DFT results

1. K2YbMgBi2 intermetallic (P-4m2), at a temperature of 600 K: r2SCAN+rVV10 lattice thermal conductivity κL 0.76 W/m-K, isotopically pure lattice thermal conductivity 0.77 W/m-K, phonon thermal conductivity κph in grains of size 100 nm 0.58 W/m-K, lattice contribution to the thermal diffusivity 0.66 mm²/s, CV 1.15 MJ/(m³ K), heat-capacity-weighted phonon–phonon linewidth in per cent of frequency 4.5
2. AlPTe4 (P-42c), at a temperature of 300 K: r2SCAN+rVV10 lattice thermal conductivity κL 0.83 W/m-K, isotopically pure lattice thermal conductivity 0.83 W/m-K, phonon thermal conductivity κph in grains of size 100 nm 0.66 W/m-K, lattice contribution to the thermal diffusivity 0.74 mm²/s, CV 1.11 MJ/(m³ K), heat-capacity-weighted phonon–phonon linewidth in per cent of frequency 2.9
3. defect chalcopyrite HgGa2Se4 (I-4), at 600 K: r2SCAN+rVV10 κph ∥ a 1.0 W/m-K, κL along b 1.0 W/m-K, lattice part of the thermal conductivity along c 0.99 W/m-K
4. SrV2O5 (Pmmn), at 300 K: r2SCAN+U κph ∥ a 10 W/m-K, κL along b 7.1 W/m-K, lattice part of the thermal conductivity along c 4.6 W/m-K
5. BiMgO(AsO4) (P-1), at a temperature of 600 K: DFT-r2SCAN lattice thermal conductivity κL 2.3 W/m-K, isotopically pure lattice thermal conductivity 2.3 W/m-K, phonon thermal conductivity κph in grains of size 100 nm 1.8 W/m-K, lattice contribution to the thermal diffusivity 0.79 mm²/s, CV 2.86 MJ/(m³ K), heat-capacity-weighted phonon–phonon linewidth in per cent of frequency 4.7
6. BaMn(SeO4)2 (R-3), at a temperature of 600 K: r2SCAN+U lattice thermal conductivity κL 1.1 W/m-K, isotopically pure lattice thermal conductivity 1.1 W/m-K, phonon thermal conductivity κph in grains of size 100 nm 1.1 W/m-K, lattice contribution to the thermal diffusivity 0.42 mm²/s, CV 2.65 MJ/(m³ K), heat-capacity-weighted phonon–phonon linewidth in per cent of frequency 7.5
7. CoMn2TiO6 (cobalt manganese titanium oxide) (R3), at a temperature of 600 K: r2SCAN+U κph ∥ a 4.4 W/m-K, κL along b 4.4 W/m-K, lattice part of the thermal conductivity along c 3.3 W/m-K
8. monoclinic hafnium molybdate (C2/c), at a temperature of 600 K: DFT-r2SCAN lattice thermal conductivity κL 1.5 W/m-K, isotopically pure lattice thermal conductivity 1.5 W/m-K, phonon thermal conductivity κph in grains of size 100 nm 1.4 W/m-K, lattice contribution to the thermal diffusivity 0.53 mm²/s, CV 2.90 MJ/(m³ K), heat-capacity-weighted phonon–phonon linewidth in per cent of frequency 5.8
9. Mg3Ti2O7 (magnesium titanium oxide) (Cmc21), at a temperature of 600 K: DFT-r2SCAN lattice thermal conductivity κL 2.7 W/m-K, isotopically pure lattice thermal conductivity 2.7 W/m-K, phonon thermal conductivity κph in grains of size 100 nm 2.5 W/m-K, lattice contribution to the thermal diffusivity 0.70 mm²/s, CV 3.79 MJ/(m³ K), heat-capacity-weighted phonon–phonon linewidth in per cent of frequency 7.3
10. nadorite (PbSbO2Cl), at a temperature of 300 K: DFT-r2SCAN κph ∥ a 1.7 W/m-K, κL along b 0.77 W/m-K, lattice part of the thermal conductivity along c 3.0 W/m-K
11. CuAlP2Se6 (R3), at 600 K: r2SCAN+rVV10 lattice thermal conductivity κL 0.95 W/m-K, isotopically pure lattice thermal conductivity 0.96 W/m-K, phonon thermal conductivity κph in grains of size 100 nm 0.80 W/m-K, lattice contribution to the thermal diffusivity 0.54 mm²/s, CV 1.75 MJ/(m³ K), heat-capacity-weighted phonon–phonon linewidth in per cent of frequency 6.8
12. InSiTe (R-3m), at a temperature of 300 K: r2SCAN+rVV10 κph ∥ a 22 W/m-K, κL along b 22 W/m-K, lattice part of the thermal conductivity along c 2.1 W/m-K
13. KMgBO3 (P213), at a temperature of 300 K: DFT-r2SCAN lattice thermal conductivity κL 2.4 W/m-K, isotopically pure lattice thermal conductivity 2.4 W/m-K, phonon thermal conductivity κph in grains of size 100 nm 2.0 W/m-K, lattice contribution to the thermal diffusivity 1.1 mm²/s, CV 2.17 MJ/(m³ K), heat-capacity-weighted phonon–phonon linewidth in per cent of frequency 3.1
14. BaPtF (barium platinum fluoride) (R-3m), at a temperature of 600 K: DFT-r2SCAN κph ∥ a 3.8 W/m-K, κL along b 3.8 W/m-K, lattice part of the thermal conductivity along c 1.4 W/m-K
15. Ca2PtO4 (calcium platinum oxide) (Pbam), at a temperature of 300 K: DFT-r2SCAN lattice thermal conductivity κL 17 W/m-K, isotopically pure lattice thermal conductivity 17 W/m-K, phonon thermal conductivity κph in grains of size 100 nm 10 W/m-K, lattice contribution to the thermal diffusivity 6.4 mm²/s, CV 2.58 MJ/(m³ K), heat-capacity-weighted phonon–phonon linewidth in per cent of frequency 1.1
16. alpha-aluminum trihydride, at a temperature of 300 K: DFT-r2SCAN lattice thermal conductivity κL 100 W/m-K, isotopically pure lattice thermal conductivity 100 W/m-K, phonon thermal conductivity κph in grains of size 100 nm 47 W/m-K, lattice contribution to the thermal diffusivity 54 mm²/s, CV 1.91 MJ/(m³ K), heat-capacity-weighted phonon–phonon linewidth in per cent of frequency 0.65